DFT results

Crystal; Symmetry; Case; Method; Remark; Result
amorphous SiO2 surface with an OH density of 4.1 nm⁻²; -; "HfI4 adsorbed on a full inhibitor layer of butylphosphonic acid (bound by BuPO3H2 + OH* → PC4H10O3* + H2O; 3.4 per nm²), less one molecule per cell,, supercell area 1.45 nm², p_gas = 10 Pa"; transition-state theory on r2SCAN+rVV10; "not checked against measurements; one patch of a glass that a learned potential made; the slab has a lower form; with estimated vibrations"; log10 of the equilibrium fractional coverage by the intact molecule, ignoring reactions (250 °C) 0.0
rocksalt MgO; -; (111) layer biaxially strained by +2%, R-3m space group, pseudocubic axes a, b, c sorted from shortest to longest; LDA; the same calculation in PBEsol on the r2SCAN+rVV10 structure missed its lab check; "optical permittivity along a 3.15; optical permittivity along b 3.15; optical permittivity along c 3.15"
CH3C adsorbed on Al/Sc-terminated Al3Sc(111); -; periodic surface cell of 1.16 square nanometres; rev-vdW-DF2; "not checked against measurements; the surface itself rearranges; lies above a mixture of thinner and denser layers in rev-vdW-DF2"; mean formation energy per adsorbate (7.7 per nm², against CH4(g) and H2(g)) 2.07 eV
amorphous In-Ga-Zn oxide (In:Ga:Zn = 1:3:6); -; "H that isn't a hydroxyl's at an O vacancy holding one H (charge 0; with one electron trapped on metals)"; r²SCAN; "not checked against measurements; a learned potential made the glass; such forms are almost never the stable ones; some sites may ionize in a larger cell"; "isotropic ¹H hyperfine coupling (mean over 14 sites) 75 MHz; isotropic ¹H hyperfine coupling (lowest of 14 sites) 3 MHz; isotropic ¹H hyperfine coupling (highest of 14 sites) 231 MHz; scatter (1σ) of the isotropic ¹H hyperfine coupling (over 14 sites) 81 MHz; isotropic ¹H hyperfine coupling (mean over the 5 sites where it's bonded to 1 Ga and 1 Zn) 69 MHz; isotropic ¹H hyperfine coupling (mean over the 3 sites where it's bonded to 1 Ga and 2 Zn) 75 MHz"
2H-MoSe2; P63/mmc; interstitial As; DD-RSH-CAM; "a lower state may be missing; may be too deep; a charge may not be stable; a less sure level; this method missed its lab check"; "transition level above valence band (+2/0) 0.25 eV; transition level below conduction band (+2/0) 1.14 eV"
a shorted capacitor of wurtzite Al0.67Sc0.33N (0001) between V(001) electrodes; -; 8 cation planes thick, ordered alloy with zigzag chains of the rarer cation, bcc V strained to fit the film, single domain; r2SCAN+rVV10; "not checked against measurements; the electrode is strained by up to 5.4%; an interface reacted; a band edge is near the Fermi level in r2SCAN+rVV10, so carriers may spill into the film"; out-of-plane electric field in the film (negative if it opposes the polarization) -4.7 MV/cm
gaseous MoO2Br; -; name: bromodioxomolybdenum; ωB97X-D3(BJ); -; "Hirshfeld charge on the Mo atom 0.83 e; Hirshfeld charge on each O atom -0.33 e; Hirshfeld charge on the Br atom -0.16 e; Hirshfeld spin population on the Mo atom 0.92; Hirshfeld spin population on each O atom 0.03; Hirshfeld spin population on the Br atom 0.01"
gas-phase ion-pair formation e⁻ + Me2NNH2 → CH3N(CH2)NH2⁺ + H⁻ + e⁻; -; parent molecule: 1,1-dimethylhydrazine; CCSD(T)//ωB97X-D3(BJ); not checked against measurements; thermochemical threshold energy at 0 K 8.79 eV
Nb; Im-3m; Mn on Nb's site at the 1/2⟨111⟩ screw dislocation, Burgers vector 1/2⟨111⟩, line along ⟨111⟩, one defect per 8.5 Å of line; GGA-PBEsol; -; "distance from Mn to its nearest atom (in the bulk) 2.74 Å; Löwdin charge of Mn (in the bulk) 0.33 e"
amorphous In-Ga-Zn oxide (In:Ga:Zn = 2:1:1); -; "hydroxyl's H at interstitial H (charge -1; with two electrons trapped on metals)"; r²SCAN; "such values missed their lab check, which had only other elements; a learned potential made the glass; most sites may ionize in a larger cell; some sites aren't minima in HSE06; most sites include a lasting rearrangement of the glass; most sites are probably less stable than at charge +1"; "size of the quadrupole coupling C_Q of ²H (mean over 27 sites) 0.234 MHz; size of the quadrupole coupling C_Q of ²H (lowest of 27 sites) 0.095 MHz; size of the quadrupole coupling C_Q of ²H (highest of 27 sites) 0.300 MHz; scatter (1σ) of the size of the quadrupole coupling C_Q of ²H (over 27 sites) 0.053 MHz; size of the quadrupole coupling C_Q of ²H (mean over the 5 sites where its O is bonded to 2 In and 1 Zn) 0.255 MHz; size of the quadrupole coupling C_Q of ²H (mean over the 6 sites where its O is bonded to 3 In) 0.232 MHz"
indium zinc oxide (amorphous, 1 In per 2 Zn); -; "In atom (bonded to 4 O and 1 H; to 4 O without the defect; 1.86 Å from the defect) at interstitial H (charge -1; as H on metal; nearest metals Zn at 1.6 Å, In at 1.9 Å, Zn at 2.7 Å, Zn at 2.8 Å and Zn at 2.8 Å)"; r²SCAN; "not checked against measurements; a learned potential made the glass; the structure isn't a minimum in HSE06; usually not the lowest form at this charge; without the cell's charged background, about 0.2 eV higher per unit of positive charge; with the core hole its sign may differ"; "initial-state In 1s binding-energy shift (relative to its element's mean in the defect-free film) 0.47 eV; initial-state In 1s binding-energy shift (relative to the same atom without the defect) 0.28 eV"
AsH3 on a (2×2)-O overlayer at hcp hollows on Ru(0001), θ_O = 1/4 ML; -; associative (non-dissociative) adsorption at 0.99 nm⁻²; r2SCAN+rVV10; at best metastable, as a reacted form is lower in r2SCAN+rVV10; "net Bader charge on the adsorbate 0.23 e; work function change on adsorption -0.64 eV"
SiBr3CH3* → SiBr3* + CH3* on Si-terminated C54-TiSi2(111); -; -; harmonic transition-state theory on optB88-vdW//rev-vdW-DF2; the same calculation in rev-vdW-DF2 missed its lab check on barriers; "log10 of the forward rate constant in s⁻¹ (200 °C) -6.9; log10 of the forward rate constant in s⁻¹ (300 °C) -3.4; log10 of the forward rate constant in s⁻¹ (400 °C) -0.9; log10 of the backward rate constant in s⁻¹ (300 °C, per site at unit coverages) -5.7; log10 of the reaction probability per collision from the gas (300 °C) -15.5"
the gas-phase reaction In(mmp) → In + mmp; -; mmp: 1-methoxy-2-methyl-2-propoxo; ωB97M(2)//PBE0-D3(BJ); "not checked against measurements; spin-orbit coupling is treated only roughly"; bond dissociation enthalpy at 298 K 374.7 kJ/mol
rutile TiO2 with 2 La_Ti and 1 V_O per 8-f.u. cell; -; lowest-energy configuration found, (110) film under 0% biaxial strain, space group P1, ideal rutile axes with a ≤ b; r2SCAN+rVV10; "not checked against measurements; the rutile cell is partly reconstructed; for one orientation of the dopants"; "lattice constant a 5.003 Å; lattice constant b 5.064 Å; lattice constant c 3.116 Å; volume per formula unit 38.43 Å³; largest deviation of a cell angle from 90° 11.9 degrees"
near-interface N-Si2 dangling bond in the Si4O5N2/Si(001) system; -; 4.6 Å into the amorphous Si4O5N2 from interface 2, total charge 0, reaction: N• + H2 → N-H + H; r2SCAN + transition-state theory with a kT/h prefactor; "one path at one site in one model; not checked against measurements"; "log10 of the zero-point-corrected reverse rate per second (at 125 °C) 5.9; log10 of the zero-point-corrected reverse rate per second (at 400 °C) 9.0"